Relaxed structures from a DFT study of an O vacancy near the interface of amorphous SiO2 on β-Ga2O3(-201)

They can include metastable forms and reference structures, such as a clean host or a free molecule. Learned potentials proposed many of the starting structures, and made any amorphous part.

A periodic cell (Ga60O155Si33, charge +1, net moment 1 μB), relaxed in r2SCAN:
248
Lattice="10.5862 0 0 0.3246 10.5813 0 0 0 27.0751" pbc="T T T"
Ga 4.101 6.834 0.34
Ga 8.004 0.6 0.388
Ga 10.246 2.916 0.68
Ga 1.738 4.79 0.678
O 9.784 1.126 0.81
O 3.5 5.162 0.835
O 5.832 7.186 0.896
O 8.062 9.394 0.859
O 1.414 3.059 1.119
O 8.977 6.6 1.07
O 2.044 0.305 1.23
O 10.82 8.91 1.219
O 6.924 1.654 1.381
O 3.03 8.012 1.378
Ga 6.393 8.848 1.35
O 4.104 2.379 1.475
O 6.29 4.483 1.454
O 5.133 10.11 1.52
O 9.046 3.9 1.572
O 0.822 6.006 1.665
Ga 4.555 4.091 2.219
Ga 9.055 8.444 2.236
Ga 0.173 0.078 2.274
Ga 5.309 1.214 2.348
Ga 7.431 3.24 2.31
Ga 6.587 6.109 2.332
Ga 2.47 2.113 2.42
Ga 3.535 9.603 2.447
Ga 1.485 7.547 2.453
Ga 9.697 5.479 2.553
O 7.22 8.003 2.966
O 9.533 10.052 3.216
O 0.79 1.536 3.297
O 1.719 9.312 3.338
O 2.989 3.679 3.408
O 5.079 5.678 3.377
O 10.072 7.3 3.41
O 3.493 0.745 3.459
O 5.786 2.87 3.451
O 7.96 5.33 3.452
O 6.384 0.087 3.613
O 8.545 2.265 3.625
O 0.147 4.377 3.715
O 4.563 8.525 3.671
O 2.337 6.522 3.781
Ga 8.05 0.593 4.163
Ga 10.229 2.686 4.204
Ga 1.853 4.813 4.251
Ga 4.059 6.865 4.279
Ga 6.218 9.039 4.27
Ga 1.554 9.418 5.24
Ga 3.423 0.934 5.313
Ga 5.602 3.08 5.267
Ga 7.781 5.231 5.301
Ga 9.947 7.324 5.287
O 7.297 3.549 5.848
O 3.234 9.831 5.842
O 5.111 1.401 5.864
O 9.478 5.647 5.879
O 1.043 7.762 5.851
O 0.059 0.041 5.995
O 7.902 0.714 6.035
O 6.582 6.423 6.009
O 8.729 8.516 5.973
O 2.263 2.144 6.069
O 10.1 2.812 6.067
O 4.443 4.257 6.07
O 1.686 4.912 6.104
O 3.856 7.027 6.112
O 6.027 9.166 6.084
Ga 9.398 10.04 7.029
Ga 6.106 0.359 7.123
Ga 0.708 1.559 7.08
Ga 8.31 2.458 7.066
Ga 2.904 3.665 7.119
Ga 10.516 4.544 7.11
Ga 5.061 5.788 7.103
Ga 2.092 6.664 7.092
Ga 7.208 7.924 7.102
Ga 4.243 8.798 7.125
O 9.509 1.216 8.073
O 3.286 5.408 8.117
O 0.546 6.078 8.129
O 5.459 7.546 8.092
O 2.693 8.197 8.112
O 7.63 9.677 8.073
O 4.867 10.353 8.114
O 6.789 1.875 8.162
O 1.112 3.308 8.152
O 8.96 3.946 8.162
O 10.421 8.952 8.237
O 1.713 0.485 8.312
O 6.111 4.716 8.308
O 8.26 6.813 8.279
O 3.932 2.607 8.368
Ga 9.949 7.28 8.824
Ga 7.787 5.147 8.903
Ga 1.521 9.391 8.856
Ga 3.389 0.941 8.972
Ga 5.609 3.061 8.962
Ga 9.357 1.34 9.915
Ga 7.438 9.822 9.943
Ga 0.964 3.419 10.031
Ga 3.138 5.522 9.971
Ga 5.28 7.671 9.955
O 7.005 8.092 10.399
O 9.162 10.248 10.403
O 4.833 5.967 10.465
O 0.42 1.766 10.579
O 2.643 3.875 10.609
O 9.83 7.309 10.677
O 4.194 8.92 10.677
O 1.327 9.423 10.691
O 5.985 0.367 10.81
O 3.159 1.141 10.784
O 5.621 3.236 10.818
O 7.669 5.2 10.776
O 2.039 6.768 10.758
O 10.367 4.574 10.918
O 8.325 2.288 11.249
Ga 7.99 7.038 11.599
Ga 10.232 9.17 11.601
Ga 0.504 6.177 11.679
Ga 2.705 8.367 11.737
Ga 5.753 4.922 11.793
Ga 1.5 0.691 11.898
Ga 4.675 10.449 11.949
Ga 6.431 1.839 11.967
Ga 3.559 2.793 12
Ga 8.783 4.136 11.975
O 8.663 8.643 12.464
O 10.396 0.158 12.649
O 6.383 6.473 12.628
O 2.951 9.997 12.689
O 4.774 1.584 12.785
O 4.214 4.412 12.832
O 0.71 7.848 12.823
Ga 9.137 1.407 12.894
O 1.945 2.298 12.921
O 8.983 5.948 12.937
O 1.425 5.153 13.01
O 3.662 7.283 13.002
O 6.994 3.687 13.149
O 5.71 9.375 13.178
O 7.497 0.747 13.342
O 9.696 3.099 13.339
Ga 7.49 9.514 13.529
Ga 3.105 5.677 13.564
Ga 0.856 3.527 13.722
Ga 5.396 7.637 13.708
Si 8.417 6.575 14.409
Si 0.565 7.865 14.453
O 7.39 7.852 14.53
Si 7.002 3.866 14.802
O 0.878 9.362 14.94
O 9.783 7.215 15.043
O 1.671 6.848 15.066
O 7.803 5.251 15.155
O 0.767 4.162 15.445
O 4.839 7.257 15.401
O 7.676 2.553 15.5
O 5.511 3.959 15.469
O 9.257 0.364 15.643
O 3.16 5.148 15.656
Si 1.518 5.477 15.944
Si 0.504 10.434 16.073
O 1.152 1.15 16.233
Si 8.099 1.267 16.367
O 3.265 2.771 16.423
Si 4.202 4.082 16.383
Si 4.857 8.04 16.763
O 6.837 0.367 16.868
O 3.903 9.38 16.866
Si 2.105 2.006 17.248
O 6.377 8.491 17.186
O 0.946 5.906 17.375
O 0.59 9.575 17.441
O 8.861 1.733 17.71
O 4.54 4.561 17.905
O 4.245 7.135 17.983
Si 6.752 9.828 17.996
O 2.951 1.05 18.221
O 7.995 4.156 18.222
O 1.248 2.955 18.257
Si 3.82 10.133 18.304
Si 4.862 5.897 18.793
Si 0.2 6.243 18.767
O 9.16 6.392 18.761
O 5.374 10.194 18.837
Si 8.389 2.733 18.859
O 6.457 6.159 18.922
Si 1.057 9.188 18.929
O 8.022 9.591 19.004
Si 7.885 5.473 19.163
O 2.637 9.44 19.227
O 0.785 7.643 19.288
O 7.05 2.176 19.607
Si 0.595 3.418 19.669
O 9.671 2.86 19.83
O 0.589 5.034 19.763
O 10.63 10.082 19.857
Si 9.057 9.821 20.229
O 4.203 5.857 20.277
O 7.923 4.986 20.717
O 1.368 2.888 20.972
O 8.233 0.482 21.115
Si 7.021 1.535 21.101
O 9.123 8.549 21.251
O 5.622 0.751 21.395
Si 4.305 5.479 21.854
Si 7.237 4.348 22.043
O 3.53 10.005 21.977
O 3.478 2.054 22.063
O 7.362 2.729 22.134
O 5.646 4.613 22.056
Si 2.323 3.16 22.23
O 2.987 4.616 22.24
Si 4.305 0.723 22.315
O 0.914 8.71 22.509
Si 2.102 9.755 22.633
Si 9.761 8.611 22.73
O 4.364 6.725 22.886
O 7.97 5.013 23.306
O 9.267 7.318 23.53
O 9.292 9.968 23.464
O 1.451 0.332 23.611
O 1.499 2.923 23.624
O 4.759 0.702 23.851
Si 8.089 6.364 24.181
O 6.632 7.078 24.233
Si 4.999 7.239 24.312
O 4.673 8.842 24.297
Si 0.97 1.656 24.456
O 9.964 1.537 24.585
Si 9.03 0.212 24.866
Si 5.168 10.194 25.059
O 7.723 0.713 25.633
O 4.27 6.648 25.599
O 8.583 5.972 25.65
O 1.615 1.47 25.916
O 10.019 9.704 25.86
O 3.794 0.093 26.186
O 1.902 9.366 26.219
O 0.244 7.236 26.265
Si 2.277 0.185 26.691
O 10.644 4.667 26.682
Si 0.458 8.778 26.661
Si 9.75 6.09 26.759

A periodic cell (Ga60O155Si33, charge +2), relaxed in HSE06:
248
Lattice="10.5862 0 0 0.3246 10.5813 0 0 0 27.0751" pbc="T T T"
Ga 4.336 6.842 0.033
Ga 10.463 2.836 0.152
Ga 1.818 4.979 0.564
O 3.337 8.342 0.614
O 3.594 5.346 0.785
O 5.962 7.244 0.819
O 10.038 1.147 0.908
O 8.075 9.409 0.861
O 1.514 3.213 0.956
O 9.084 6.663 1.012
O 10.793 9.052 1.12
O 2.273 0.122 1.19
Ga 8.376 0.514 1.245
O 9.254 3.829 1.258
Ga 6.393 8.914 1.342
O 7.064 1.72 1.359
O 4.21 2.496 1.434
O 6.399 4.558 1.376
O 5.233 10.246 1.57
O 0.932 6.133 1.706
Ga 9.096 8.401 2.133
Ga 0.421 0.128 2.183
Ga 7.614 3.354 2.16
Ga 4.661 4.212 2.154
Ga 5.423 1.37 2.339
Ga 2.544 2.324 2.3
Ga 9.829 5.324 2.286
Ga 6.703 6.175 2.261
Ga 3.669 9.875 2.615
Ga 1.305 7.598 2.715
O 7.274 8.035 2.953
O 9.481 10.28 2.969
O 0.988 1.589 3.25
O 3.081 3.827 3.325
O 8.122 5.315 3.299
O 5.213 5.765 3.332
O 1.817 9.345 3.314
O 5.895 2.976 3.407
O 10.135 7.517 3.445
O 3.606 0.942 3.486
O 8.673 2.356 3.55
O 6.488 0.17 3.61
O 0.246 4.421 3.632
O 4.649 8.589 3.581
O 2.47 6.605 3.739
Ga 10.373 2.721 4.14
Ga 8.118 0.736 4.207
Ga 1.931 4.898 4.214
Ga 6.316 9.114 4.247
Ga 4.187 6.926 4.255
Ga 5.687 3.162 5.223
Ga 7.886 5.276 5.185
Ga 3.511 1.049 5.341
Ga 9.997 7.412 5.328
Ga 1.636 9.498 5.294
O 7.39 3.617 5.784
O 9.561 5.709 5.802
O 1.133 7.815 5.79
O 3.34 9.907 5.77
O 5.212 1.485 5.85
O 6.696 6.47 5.95
O 0.116 0.111 5.975
O 7.988 0.804 6.045
O 10.193 2.868 6.013
O 4.521 4.322 6.047
O 8.796 8.615 5.979
O 2.336 2.223 6.086
O 1.761 4.983 6.062
O 3.953 7.092 6.075
O 6.098 9.222 6.054
Ga 6.166 0.45 7.148
Ga 0.767 1.646 7.085
Ga 8.374 2.549 7.053
Ga 2.979 3.745 7.118
Ga 10.586 4.614 7.071
Ga 5.158 5.848 7.064
Ga 2.168 6.724 7.077
Ga 7.279 7.985 7.083
Ga 4.324 8.867 7.104
Ga 9.457 10.122 7.066
O 9.571 1.29 8.073
O 6.852 1.971 8.144
O 1.164 3.381 8.143
O 9.026 4.036 8.098
O 3.339 5.477 8.101
O 0.598 6.164 8.068
O 5.532 7.602 8.06
O 2.749 8.286 8.051
O 7.68 9.759 8.075
O 4.91 10.437 8.077
O 10.499 9.006 8.223
O 1.774 0.538 8.293
O 6.184 4.785 8.282
O 8.343 6.883 8.253
O 4 2.674 8.362
Ga 10.021 7.342 8.845
Ga 7.858 5.22 8.88
Ga 1.588 9.452 8.874
Ga 3.438 1.016 8.974
Ga 5.669 3.144 8.967
Ga 9.416 1.362 9.926
Ga 5.339 7.699 9.938
Ga 1.016 3.453 10.033
Ga 3.174 5.564 9.972
Ga 7.499 9.855 9.969
O 4.873 6 10.439
O 7.063 8.117 10.371
O 9.232 10.268 10.4
O 0.479 1.795 10.573
O 2.693 3.911 10.6
O 7.745 5.237 10.744
O 9.898 7.339 10.695
O 4.251 8.947 10.656
O 1.37 9.433 10.703
O 6.045 0.406 10.827
O 3.199 1.179 10.782
O 5.678 3.293 10.818
O 2.072 6.803 10.767
O 10.427 4.611 10.912
O 8.378 2.313 11.244
Ga 8.028 7.055 11.595
Ga 10.283 9.191 11.649
Ga 0.553 6.21 11.711
Ga 2.771 8.404 11.725
Ga 5.742 4.953 11.807
Ga 1.544 0.733 11.927
Ga 8.838 4.163 11.942
Ga 4.722 10.494 11.944
Ga 6.467 1.895 11.993
Ga 3.571 2.847 12.04
O 8.679 8.668 12.441
O 6.409 6.496 12.591
O 10.443 0.185 12.677
O 3.001 10.032 12.675
O 4.798 1.627 12.773
Ga 9.172 1.432 12.896
O 1.962 2.343 12.933
O 4.206 4.478 12.857
O 8.981 5.945 12.937
O 0.707 7.896 12.933
O 1.447 5.171 13.029
O 3.68 7.306 12.984
O 6.974 3.653 13.158
O 5.741 9.392 13.173
O 7.544 0.753 13.342
O 9.719 3.127 13.322
Ga 7.518 9.524 13.525
Ga 3.095 5.742 13.648
Ga 5.42 7.65 13.68
Ga 0.863 3.56 13.758
Si 8.402 6.535 14.414
O 7.412 7.843 14.509
Si 0.551 7.816 14.565
Si 6.965 3.823 14.81
O 7.745 5.225 15.139
O 1.693 6.774 15.091
O 9.774 7.111 15.087
O 4.812 7.168 15.333
O 0.817 9.209 15.321
O 7.679 2.526 15.511
O 5.475 3.877 15.486
O 0.74 4.157 15.487
O 9.229 0.291 15.794
O 3.124 5.073 15.791
Si 1.49 5.447 16.042
O 1.117 1.084 16.259
Si 0.442 10.388 16.349
Si 8.067 1.252 16.408
Si 4.187 3.983 16.44
O 3.275 2.654 16.501
Si 4.801 7.926 16.711
O 6.786 0.327 16.822
O 3.895 9.295 16.814
O 6.321 8.414 17.107
Si 2.063 1.923 17.283
O 0.841 5.975 17.418
O 8.753 1.706 17.782
O 4.583 4.441 17.948
O 4.222 7.001 17.918
O 0.498 9.845 17.898
Si 6.631 9.778 17.867
O 1.173 2.917 18.208
O 2.802 0.89 18.267
Si 3.78 10.017 18.269
O 7.822 4.042 18.425
Si 4.797 5.804 18.819
Si 10.684 6.254 18.843
O 5.335 10.164 18.775
O 9.044 6.293 18.912
Si 8.294 2.618 19.002
O 6.373 6.141 19.039
O 7.833 9.47 18.989
O 2.787 9.135 19.192
Si 1.168 9.197 19.247
Si 7.761 5.384 19.323
O 0.605 7.683 19.402
Si 0.555 3.37 19.636
O 6.988 1.89 19.674
O 0.514 4.986 19.748
O 9.636 2.776 19.893
O 4.048 5.71 20.248
Si 8.038 9.52 20.533
O 0.804 10.117 20.565
O 1.506 2.87 20.82
O 7.692 4.883 20.871
Si 6.317 1.502 21.102
O 4.719 1.301 21.233
O 8.971 8.492 21.231
O 6.98 0.004 21.405
Si 4.062 5.455 21.86
O 6.953 2.563 22.114
Si 6.952 4.185 22.146
Si 1.306 10.163 22.144
O 5.375 4.544 22.177
O 2.936 10.362 22.17
Si 1.804 3.368 22.335
O 2.645 4.771 22.296
Si 3.677 0.997 22.485
O 4.312 6.817 22.7
O 0.61 8.761 22.707
Si 9.626 8.366 22.783
O 2.854 2.296 22.913
O 0.388 0.728 23.106
O 0.393 3.271 23.165
O 9.276 6.876 23.25
O 7.845 4.601 23.42
O 8.758 9.441 23.595
O 4.657 0.758 23.737
O 6.7 6.816 23.908
Si 10.386 1.971 24.028
Si 5.143 7.248 24.036
Si 8.104 6.061 24.062
O 5.262 8.853 24.074
O 8.793 1.451 24.161
Si 8.265 0.012 24.718
Si 5.421 10.254 24.823
O 7.008 10.563 25.204
O 4.41 6.685 25.332
O 0.221 2.266 25.534
O 8.561 5.919 25.594
O 9.61 10.139 25.923
O 10.474 7.667 26.023
O 1.667 9.66 26.06
O 4.325 10.247 26.054
O 0.299 5.109 26.529
Si 10.774 9.164 26.521
Si 9.776 6.307 26.585
Si 3.039 9.771 26.939

A periodic cell (Ga60O155Si33, charge +1, net moment 1 μB), relaxed in HSE06:
248
Lattice="10.5862 0 0 0.3246 10.5813 0 0 0 27.0751" pbc="T T T"
Ga 4.167 6.912 0.28
Ga 10.351 2.969 0.629
Ga 1.823 4.843 0.637
O 9.976 1.161 0.826
O 3.576 5.239 0.801
O 5.888 7.22 0.895
O 8.106 9.372 0.889
O 1.527 3.094 1.043
O 2.215 0.314 1.063
O 9.053 6.607 1.056
O 0.292 8.934 1.183
Ga 8.331 0.494 1.286
O 7.046 1.715 1.424
O 3.116 8.076 1.354
Ga 6.435 8.862 1.378
O 4.216 2.451 1.458
O 6.359 4.534 1.46
O 5.249 10.186 1.492
O 9.146 3.909 1.567
O 0.902 6.04 1.663
Ga 0.416 0.094 2.19
Ga 4.619 4.169 2.19
Ga 9.131 8.353 2.158
Ga 6.636 6.154 2.342
Ga 5.39 1.288 2.351
Ga 2.572 2.186 2.363
Ga 7.509 3.342 2.35
Ga 1.59 7.59 2.393
Ga 3.636 9.675 2.357
Ga 9.785 5.482 2.541
O 9.491 10.25 2.949
O 7.275 8.005 2.981
O 0.916 1.572 3.252
O 1.767 9.367 3.295
O 3.567 0.797 3.414
O 3.055 3.752 3.359
O 8.021 5.313 3.436
O 5.132 5.733 3.376
O 10.109 7.342 3.411
O 5.864 2.914 3.466
O 6.488 0.11 3.599
O 8.647 2.291 3.624
O 4.636 8.588 3.626
O 0.234 4.397 3.703
O 2.402 6.587 3.76
Ga 8.109 0.664 4.239
Ga 10.343 2.699 4.191
Ga 1.93 4.873 4.234
Ga 4.118 6.939 4.262
Ga 6.283 9.076 4.272
Ga 1.599 9.447 5.227
Ga 3.467 0.961 5.28
Ga 5.647 3.104 5.281
Ga 7.829 5.246 5.298
Ga 9.984 7.354 5.294
O 5.159 1.411 5.836
O 7.35 3.562 5.838
O 9.527 5.669 5.85
O 1.089 7.791 5.819
O 3.281 9.856 5.799
O 0.078 0.061 5.958
O 6.634 6.439 6.009
O 8.768 8.556 5.962
O 7.947 0.741 6.065
O 2.309 2.159 6.058
O 10.159 2.827 6.051
O 4.486 4.275 6.076
O 1.739 4.941 6.084
O 3.904 7.058 6.094
O 6.067 9.188 6.078
Ga 6.12 0.388 7.148
Ga 0.743 1.582 7.072
Ga 8.344 2.491 7.09
Ga 2.94 3.689 7.117
Ga 10.558 4.568 7.096
Ga 5.097 5.814 7.101
Ga 2.128 6.688 7.084
Ga 7.24 7.948 7.105
Ga 4.273 8.823 7.119
Ga 9.432 10.061 7.058
O 9.536 1.238 8.08
O 6.804 1.912 8.15
O 1.144 3.332 8.141
O 8.993 3.987 8.134
O 3.313 5.435 8.112
O 0.572 6.112 8.095
O 5.483 7.568 8.085
O 2.714 8.233 8.08
O 7.647 9.701 8.078
O 4.875 10.384 8.095
O 10.459 8.96 8.227
O 1.738 0.493 8.29
O 6.147 4.736 8.299
O 8.3 6.834 8.263
O 3.964 2.624 8.361
Ga 9.981 7.295 8.838
Ga 7.816 5.176 8.904
Ga 1.55 9.407 8.868
Ga 3.401 0.968 8.973
Ga 5.63 3.095 8.975
Ga 9.374 1.33 9.936
Ga 0.978 3.423 10.03
Ga 3.151 5.525 9.977
Ga 5.293 7.664 9.96
Ga 7.45 9.817 9.964
O 7.019 8.083 10.383
O 9.181 10.234 10.387
O 4.846 5.959 10.456
O 0.443 1.765 10.556
O 2.657 3.874 10.596
O 9.846 7.305 10.682
O 4.203 8.91 10.673
O 1.332 9.41 10.692
O 5.993 0.368 10.812
O 3.157 1.141 10.778
O 5.643 3.253 10.822
O 7.696 5.208 10.766
O 2.046 6.769 10.754
O 10.385 4.575 10.917
O 8.334 2.287 11.247
Ga 7.979 7.031 11.614
Ga 10.234 9.16 11.618
Ga 0.522 6.178 11.689
Ga 2.721 8.362 11.742
Ga 5.724 4.919 11.832
Ga 1.498 0.696 11.905
Ga 4.674 10.451 11.95
Ga 6.424 1.849 11.978
Ga 3.535 2.807 12.031
Ga 8.791 4.137 11.962
O 8.643 8.645 12.453
O 10.385 0.17 12.627
O 6.36 6.479 12.62
O 2.95 10 12.675
O 4.757 1.589 12.768
O 4.176 4.43 12.846
O 0.681 7.845 12.843
Ga 9.122 1.404 12.919
O 1.919 2.307 12.915
O 8.944 5.93 12.944
O 1.424 5.149 13.016
O 3.65 7.272 13.007
O 6.935 3.668 13.164
O 5.695 9.364 13.177
O 7.482 0.733 13.315
O 9.681 3.099 13.326
Ga 7.471 9.503 13.531
Ga 3.079 5.693 13.644
Ga 0.833 3.534 13.734
Ga 5.378 7.634 13.744
Si 8.37 6.543 14.416
O 7.357 7.833 14.52
Si 0.514 7.853 14.476
Si 6.925 3.842 14.823
O 9.735 7.183 15.042
O 0.792 9.348 14.979
O 1.622 6.831 15.074
O 7.739 5.227 15.15
O 0.71 4.165 15.443
O 4.758 7.221 15.409
O 7.582 2.517 15.504
O 5.44 3.958 15.503
O 9.176 0.357 15.637
O 3.09 5.136 15.699
Si 1.443 5.472 15.975
Si 0.415 10.431 16.11
O 1.068 1.145 16.239
Si 8.02 1.244 16.392
O 3.187 2.755 16.422
Si 4.131 4.058 16.43
Si 4.747 7.972 16.799
O 6.771 0.33 16.887
O 3.755 9.277 16.905
O 6.267 8.456 17.151
Si 2.038 1.981 17.26
O 0.816 5.912 17.371
O 0.473 9.606 17.485
O 8.819 1.732 17.695
O 4.449 4.508 17.958
O 4.173 7.057 18.029
Si 6.64 9.775 17.99
O 2.898 1.006 18.185
O 1.209 2.933 18.283
O 7.945 4.116 18.282
Si 3.693 10.072 18.326
Si 10.67 6.238 18.783
O 9.045 6.358 18.818
O 5.258 10.117 18.817
Si 8.359 2.686 18.89
Si 4.767 5.831 18.879
O 6.36 6.091 18.977
Si 0.897 9.206 18.992
O 7.883 9.495 18.996
Si 7.791 5.418 19.233
O 0.662 7.642 19.278
O 2.483 9.461 19.258
O 7.016 2.084 19.57
Si 0.558 3.409 19.696
O 0.501 5.022 19.746
O 9.647 2.805 19.853
O 10.403 10.048 19.882
Si 8.853 9.708 20.278
O 4.12 5.76 20.37
O 7.789 4.907 20.775
Si 6.778 1.458 21.048
O 1.384 2.97 20.988
O 7.875 0.289 21.183
O 5.259 0.914 21.203
O 8.961 8.407 21.241
Si 4.209 5.478 21.986
O 7.163 2.619 22.099
Si 7.121 4.233 22.095
O 5.557 4.615 22.214
O 3.392 10.084 22.157
Si 4.112 0.768 22.342
Si 2.115 3.209 22.4
O 3.275 2.116 22.454
O 2.868 4.657 22.452
O 0.748 8.582 22.489
Si 9.7 8.421 22.685
O 4.375 6.814 22.917
Si 2.045 9.512 22.983
O 8.008 4.728 23.344
O 0.946 0.303 23.375
O 9.239 7.075 23.448
O 9.081 9.68 23.509
O 1.039 2.901 23.622
O 4.975 0.765 23.711
Si 8.131 6.115 24.153
O 6.645 6.703 24.255
Si 5.136 7.285 24.302
Si 0.596 1.508 24.364
O 5.441 8.88 24.405
O 9.56 1.336 24.741
Si 5.624 10.379 24.926
Si 8.927 10.537 24.85
O 6.965 0.074 25.271
O 4.235 6.881 25.56
O 1.566 1.352 25.7
O 8.641 5.831 25.654
O 3.991 0.038 25.991
O 9.746 9.693 25.985
O 1.842 9.402 26.134
O 10.807 7.292 26.22
Si 2.413 0.167 26.472
Si 0.391 8.85 26.593
O 0.157 4.708 26.683
Si 9.803 6.098 26.717
